Simulation summary

DFT-PBE run on PbTiS3 [Pm-3m] finished: volume = 22 Å³ per atom